Compound; System; Method; Remark; Barrier to migrate 10 Å from its lowest site [eV]
interstitial Mg in fluorinated silica glass (SiOF) containing 7% F; defect charge +2, ensemble average over cells; r2SCAN+rVV10 on r2SCAN geometries; "not checked against measurements; the glass is a bond-switching model"; 1.21
interstitial Zn in fluorinated silica glass (SiOF) containing 7% F; defect charge 0, ensemble average over cells; HSE06 on r2SCAN geometries; "not checked against measurements; the glass is a bond-switching model"; 1.22
an extra Sb atom in amorphous InGaZnO4; charge +5, mean over cells; DD-PBE0 on r2SCAN geometries; "not checked against measurements; a learned potential made the glass; a saddle is unconfirmed; a lower path may be missing"; 5.80
iridium interstitial in amorphous SiO2; defect charge 0, ensemble average over cells; PBEsol on r2SCAN geometries; "not checked against measurements; a learned potential made the glass"; 2.03
extra rhodium atom in organosilicate glass (SiCOH) in which every Si bears one methyl group; defect charge 0, ensemble average over cells; PBEsol on r2SCAN geometries; "not checked against measurements; the glass is a bond-switching model"; 1.28
an extra Rh atom in amorphous InGaZnO4; charge +2, mean over cells; DD-PBE0 on r2SCAN geometries; "not checked against measurements; a learned potential made the glass; charge or spin leaves the guest in some cells; an electronic state is unsure; a lower path may be missing"; 2.94
an extra K atom in amorphous Na2Si2O5; charge +1, mean over cells; DD-PBE0 on r2SCAN geometries; "not checked against measurements; a learned potential made the glass"; 1.03
magnesium interstitial in amorphous Al2O3; defect charge +2, ensemble average over cells; PBEsol on r2SCAN geometries; "not checked against measurements; a learned potential made the glass; a lower path may be missing"; 2.67
one extra Cu atom in porous carbon-doped silicon oxide (SiCOH) with two methyl groups for each three Si; defect charge +1, ensemble average over cells; PBEsol on r2SCAN geometries; "not checked against measurements; the glass is a bond-switching model"; 0.81
an extra Li atom in amorphous sp²-bonded BN; charge +1, mean over cells; r2SCAN; "not checked against measurements; the glass is a bond-switching model"; 1.42
an extra Zn atom in borosilicate glass with four B to 15 Si; charge 0, mean over cells; HSE06 on r2SCAN geometries; "not checked against measurements; the glass is a bond-switching model"; 1.21
extra strontium atom in organosilicate glass (SiCOH) in which every Si bears one methyl group; defect charge +2, ensemble average over cells; PBEsol on r2SCAN geometries; "not checked against measurements; the glass is a bond-switching model; a saddle is unconfirmed"; 1.62
an extra Cu atom in amorphous SnO2; charge +1, mean over cells; DD-PBE0 on r2SCAN geometries; "not checked against measurements; a learned potential made the glass; charge or spin leaves the guest in some cells; an electronic state is unsure; may be too low, as a lower state was found"; 1.97
potassium interstitial in amorphous MgSiO3; defect charge +1, ensemble average over cells; r2SCAN; "not checked against measurements; a learned potential made the glass; a lower path may be missing"; 2.90
added Cd atom in a-SiCN:H (H content 39 at.%); defect charge 0, ensemble average over cells; r2SCAN+rVV10 on r2SCAN geometries; "not checked against measurements; the glass is a bond-switching model"; 0.94
Mo atom inserted into amorphous SiOCN containing 11% H; defect charge 0, ensemble average over cells; r2SCAN; "not checked against measurements; the glass is a bond-switching model; a lower path may be missing; an electronic state is unsure"; 2.81
scandium interstitial in amorphous InGaZnO4; defect charge +3, ensemble average over cells; HSE06 on r2SCAN geometries; "not checked against measurements; a learned potential made the glass; a lower path may be missing"; 3.15
interstitial Sb in fluorinated silica glass (SiOF) containing 7% F; defect charge 0, ensemble average over cells; HSE06 on r2SCAN geometries; "not checked against measurements; the glass is a bond-switching model"; 1.97
copper interstitial in amorphous La2Si2O7; defect charge +1, ensemble average over cells; r2SCAN+rVV10 on r2SCAN geometries; "not checked against measurements; a learned potential made the glass; a lower path may be missing"; 1.63
one excess Zn atom in methyl-terminated silicate glass (SiCOH) having 2 methyl groups per 3 Si atoms; defect charge 0, ensemble average over cells; DD-PBE0 on r2SCAN geometries; "not checked against measurements; the glass is a bond-switching model; a lower path may be missing"; 1.21
an extra Cu atom in amorphous Y2Si2O7; charge +1, mean over cells; DD-PBE0 on r2SCAN geometries; "not checked against measurements; a learned potential made the glass"; 1.56
ruthenium interstitial in amorphous Zn2SiO4; defect charge 0, ensemble average over cells; PBEsol on r2SCAN geometries; "not checked against measurements; a learned potential made the glass; charge or spin leaves the guest in some cells; may be too low, as a lower state was found"; 2.61
an extra Rb atom in amorphous SiO2; charge +1, mean over cells; DD-PBE0 on r2SCAN geometries; "the same calculation in r2SCAN missed its lab check; a learned potential made the glass"; 0.98
an extra Ru atom in amorphous GeSe2; charge 0, mean over cells; r2SCAN; "not checked against measurements; a learned potential made the glass; a saddle is unconfirmed; the guest binds to a flaw of the glass in some cells; an electronic state is unsure; a lower path may be missing"; 3.20
added Li atom in a-SiCN:H (H content 21 at.%); defect charge 0, ensemble average over cells; r2SCAN+rVV10 on r2SCAN geometries; "not checked against measurements; the glass is a bond-switching model; charge or spin leaves the guest in some cells; the guest binds to a flaw of the glass in some cells"; 1.24
interstitial Cu in borosilicate glass at 4 B : 15 Si; defect charge +1, ensemble average over cells; r2SCAN; "not checked against measurements; the glass is a bond-switching model"; 0.72
ruthenium interstitial in amorphous Ta2O5; defect charge +3, ensemble average over cells; PBEsol on r2SCAN geometries; "not checked against measurements; a learned potential made the glass; a lower path may be missing"; 2.47
copper interstitial in amorphous ZnSnO3; defect charge +2, ensemble average over cells; DD-PBE0 on r2SCAN geometries; "not checked against measurements; a learned potential made the glass"; 1.89
an extra In atom in fluorosilicate glass (SiOF) with 7% F; charge +1, mean over cells; HSE06 on r2SCAN geometries; "not checked against measurements; the glass is a bond-switching model"; 1.20
lithium interstitial in amorphous Na2Si2O5; defect charge +1, ensemble average over cells; r2SCAN; "not checked against measurements; a learned potential made the glass"; 1.27
an extra Na atom in amorphous SiO2 of low density; charge 0, mean over cells; PBEsol on r2SCAN geometries; "not checked against measurements; the glass is a bond-switching model; charge or spin leaves the guest in some cells"; 0.31
potassium interstitial in amorphous WO3; defect charge +1, ensemble average over cells; DD-PBE0 on r2SCAN geometries; "not checked against measurements; a learned potential made the glass"; 0.69